Simulation summary

| Formula | Symmetry | System | Functional | Remark | Result | expt. |
|---|---|---|---|---|---|---|
| Ti5PtZn2 | I4/mmm | (100) surface, 5.7 Å film | DFT-r2SCAN | - | computed bandgap 0.0 eV | - |
| Zn₄Pt₂La | #136 | neutral Arᵢ center, calculated in a cell of 28 atoms | DFT-r2SCAN | - | largest displacement magnitude among host-lattice atoms 0.493 Å | - |
| AlRh₂Ta | - | thin film exposing the (110) face, with a thickness of about 10 Å | DFT-PBEsol | - | computed bandgap 0.0 eV | - |
| Nb₄Ta₃C₂N₅ | #156 | - | DFT-HSE06 | - | near-Fermi-level density of states (DOS, window half-width ≈ 0.4 eV) 0.292 states/eV per atom | - |
| Hf2NbMoC4 | R3m | (11-20) surface, 4.8 Å film | AM05 | - | computed bandgap 0.0 eV | - |
| Cu₁₃Pd₃ | #38 | neutral V_{Pd} center (next to 11 Cu and 1 Pd), 32-atom host supercell, Pd-rich regime | DFT-PBEsol | - | defect formation energy 1.8 eV | - |
| ZrPtSi2 | Cmcm | - | MS-B86bl | - | near-Fermi-level density of states (DOS, window half-width ≈ 0.2 eV) 0.184 states/eV per atom | - |
| nickel perrhenate | #164 | free-standing 2D crystal, 1L | r²SCAN+rVV10 | - | hole effective mass mh* harmonically averaged over directions 2.459 m_0; maximum site-projected spin moment 1.711 Bohr magnetons | - |
| Pd₄IrMg₅ | #123 | (110) surface plane, t_film = 9.0 Å | DFT-r2SCAN | - | average nearest-neighbour interatomic distance 2.669 Å; film thickness t from the outermost nuclear positions 7.011 Å; shortest nearest-neighbor distance 2.594 Å | - |
| AlCoNb | #107 | W_{Nb} center, 1-in-9 replacement | DFT-HSE06 | doubtful | ΔE_sub 0.7 eV | - |
| monoclinic silver carbonate | - | Au_{Ag} center, 1-in-12 replacement | TPSS | doubtful: it includes the strain energy of another functional's geometry | ΔE_sub 0.6 eV | - |
| Rh₅Cr₂ | #15 | (001) surface plane, t_film = 10.1 Å | DFT-PBEsol | - | net magnetization 0.2 Bohr magnetons per atom | - |
| Al₅PtCo₄ | #123 | (110) surface plane, t_film = 5.9 Å | DFT-r2SCAN | - | net magnetization 0.3 Bohr magnetons per atom | - |
| Zr6C5O | C2/m | B substituting for C (site 1 of 3), 1 in 20 | HSEsol | - | near-Fermi-level density of states (DOS, window half-width ≈ 0.4 eV) 0.171 states/eV per atom | - |
| reidite (ZrSiO4) | I41/a | Ag substituting for Si, 1 in 4 | B1WC | - | computed widest DOS gap near the Fermi level EF 3.276 eV; computed occupied-unoccupied gap 1.472 eV; net spin magnetic moment per cell 1 Bohr magnetons; maximum site-projected spin moment 0.277 Bohr magnetons | undoped ZrSiO4 (phase not stated): band gap 6.5 eV (approximate) |
| Ge₂SeTe | #26 | - | SCAN | - | computed bandgap 0.7 eV | - |
| YSeO₃F | #14 | (001) surface plane, t_film = 7.0 Å | DFT-HSE06 | - | ionization potential (IP) 7.4 eV | - |
| BiSc₅Se₄ | #71 | (010) surface plane, t_film = 8.3 Å | DFT-r2SCAN | - | workfunction 3.1 eV | - |
| Pd₃Cu₃TiY | #6 | - | DFT-HSE06 | - | heat of formation -0.5 eV atom⁻¹ | - |
| YRuSn2 | Cmcm | - | DFT-r2SCAN | - | near-Fermi-level density of states (DOS, window half-width ≈ 0.2 eV) 0.382 states/eV per atom | - |
| Tl₂KBr₃ | #71 | - | DFT-PBEsol | - | hole effective mass mh* harmonically averaged over directions 0.605 m_0; G_VRH 7.53 GPa; Hill Young's modulus EH 19.95 GPa; Poisson's ratio (Hill) 0.325; aggregate compressional wave velocity VP 2.320 km/s | - |
| ReMnCaO₈ | #8 | - | r²SCAN+rVV10 | - | energy relative to the composition-weighted average of CaMn₂O₈ and CaRe₂O₈ in their P3̄m1 forms -2.360 meV atom⁻¹ | - |
| SnGaMg₁₄ | #38 | neutral V_{Mg} center (site 5 of 7), 32-atom cell, μi = μi(pure element) | DFT-r2SCAN | - | defect formation energy 0.7 eV | - |
| Cu₃NiPt₂ | #141 | (001) surface plane, t_film = 11.0 Å | optPBE-vdW | - | near-Fermi-level density of states (DOS, window half-width ≈ 0.2 eV) 1.031 states/eV per atom | - |
| ZnRhMg | #107 | Al_{Zn} center, 1-in-9 replacement | HSEsol | - | near-Fermi-level density of states (DOS, window half-width ≈ 0.4 eV) 0.215 states/eV per atom | - |
| PbCd2Se3 | C2/c | (010) surface, 12.3 Å film | DFT-HSE06 | - | conduction band minimum below the vacuum level 3.8 eV | - |
| Ag₂Ta₃ | #69 | - | EAM (force field) | doubtful: it relaxed to a cell whose proportions differ from the given one's by over 8% | stiffness matrix element C44 73.98 GPa; Poisson's ratio (Hill) 0.350; aggregate compressional wave velocity VP 3.818 km/s; shear sound speed (polycrystalline) 1.833 km/s; θD from elastic constants 232.9 K | - |
| BiYLaTe | #160 | (112̄0) surface plane, t_film = 4.5 Å | DFT-r2SCAN | - | average nearest-neighbour interatomic distance 3.023 Å; film thickness t from the outermost nuclear positions 2.923 Å; shortest nearest-neighbor distance 2.971 Å | - |
| Cd4Zn4S7Te | Pm | - | DFT-HSE06 | - | computed widest DOS gap near the Fermi level EF 1.346 eV; computed occupied-unoccupied gap 1.346 eV | - |
| YAlN2 | P-4m2 | Ge substituting for Al, 1 in 8 | DFT-HSE06 | - | computed widest DOS gap near the Fermi level EF 1.631 eV; computed occupied-unoccupied gap 0.000 eV | - |
| K2NaSbCl6 | R3 | Cs substituting for K (site 2 of 2), 1 in 8 | DFT (LDA) | doubtful: it includes the strain energy of another functional's geometry | ΔE_sub -0.2 eV | - |
| Sc3SiSe | P21/m | (100) surface, 14.9 Å film | optB86b-vdW | - | workfunction 3.3 eV | - |